{"compound": "Bi3Ca2", "space_group": "Immm", "method": "r2SCAN+rVV10", "first-neighbor distance r(Bi–Bi) [Å]": 3.22, "Ca–Bi nearest-neighbor distance [Å]": 3.31}